Calculated properties

Crystal & Space group & System & Theory & Result \\
\hline
Ti2Ge & - & (10-10) film, about 12 Å thick, with W for the outermost Ti & DFT-HSE06 & calculated E$_{gap}$ 0.00 eV \\
Ca$_5$Ge$_3$H & I4/mcm & neutral point defect H$_{\mathrm{i}}$, 36-atom simulation cell, with respect to the elemental phases & SevenNet-0 (machine-learned potential) & E$_{form}$ -0.40 eV \\